Simulation summary

r2SCAN ΔSCF on HSE06 geometries gives a Ge atom (bonded to 1 F at 1.73 Å, 1 O at 1.74 Å and 2 Ge at 2.43 to 2.47 Å; bonded to the added F; 0.9 Å into the Ge from the interface) at a Ge dangling bond (backed by two Ge and one O) with added F (charge 0; 0.1 Å into the Ge from the interface) in a stack of Ge(001) with an overlayer of GeO2 (remark: atoms' shifts narrowly missed their lab check; one small model of the interface) a Ge 2p XPS chemical shift from the mean binding energy inside the defect-free germanium of 0.92 eV.
HSE gives Re incorporated on the In sublattice (Re_In) in wurtzite InN (remark: a further charge may be stable; this method missed its lab check) a maximum stable charge state of 4 e and a lowest stable net charge of 0.00 e.
HSE06 on r2SCAN+rVV10 geometries gives an unsupported 6-cation-layer (010) slab cleaved from ferroelectric o-ZrO2 (Pca21) (polarization along c, NH substituted for O on both surfaces, 2 per surface per 27 Å² cell) (remark: not checked against measurements; the bare film is only metastable) a reaction energy relative to the bare film per O replaced by NH, with NH3 consumed and H2O released (negative if favorable) of 0.839 eV.
HSE predicts that substitutional Nb (Nb_Ge) in diamond-cubic Ge (remark: an unsure finite-size correction; unreliable, as a larger cell changes the relaxation energy greatly; this method missed its lab check on levels) has a lattice reorganization energy λ (e⁻ capture, initial q = 0) of 0.11 eV and an average phonon energy for electron capture in charge state 0 of 21 meV.
r2SCAN ΔSCF on r2SCAN+rVV10 geometries predicts that a C atom (bonded to O and 2 C; one of 2 alike) of intact adsorbed acetylacetone (enol) on am-Al2O3 with a surface F concentration of 7.2 at./nm² (0.90 nm⁻² coverage) (remark: not checked against measurements; one small patch, and a learned potential made the glass; the surface is metastable, as it has a lower form; less sure, as electrons probably drifted into a level that the hole pulls down) has a carbon 1s core-level binding-energy shift relative to C bonded to O and 2 C in gaseous Hacac, C-O 1.25 Å, C-C 1.43 to 1.50 Å of 1.07 eV and a final-state (screening) part of the C 1s shift (relative to C bonded to O and 2 C in gaseous Hacac, C-O 1.25 Å, C-C 1.43 to 1.50 Å) of -0.92 eV.
RPBE on r2SCAN geometries gives the recoil ejection of SiHBr from the surface of initially bare Si(100), with buckled dimers (p(2×2)), then modified (added HBr: 5.1 per nm²) (kick along the outward normal to the group SiHBr as a whole, which has 2 Si-Si bonds to the surface and whose Si lies 2.12 Å below the highest atom, 1.18 nm² cell at 0 K) (remark: the same calculation in r2SCAN missed its lab check on differences between elements' cohesive energies) an unrelaxed removal energy of neutral SiHBr (all atoms fixed) of 3.37 eV.
GGA-PBEsol predicts that the band of the symmetric C-H stretch of CH3 bonded to In (2 modes per cell) at the reacting site after the step O-SiMe3* + InMe3 → O-InMe2* + SiMe4 (earlier: SiMe3(NMe2) binds at O-H and loses NMe2 as HNMe2) on α-cristobalite SiO2(101) surface with 4.9 single silanol groups per nm² (1.6 nm² supercell) (remark: not checked against measurements; another conformer than in r2SCAN+rVV10; the product may have lower forms) has an infrared intensity I⊥ (per cell, field perpendicular to the surface plane) of 6.7 km/mol.
LAK on r2SCAN geometries predicts that an O atom (bonded to 4 In; 3.04 Å from the defect) at an O vacancy holding one H (charge +1; as H on metal; the missing O was bonded to 4 In; nearest metals In at 1.9 Å, In at 2.3 Å, In at 2.6 Å, In at 2.8 Å and In at 3.3 Å) in a-In-Ga-O (cation ratio In:Ga = 3:1) (remark: such values missed their lab check; a learned potential made the glass) has an oxygen-17 quadrupolar coupling C_Q of 2.26 MHz.